Simulation summary

Formula, Space group, Method, Density of states within about 0.2 eV of the Fermi level [states/eV per atom]
Y3N2, No. 166, vdW-DF3-opt2, 0.662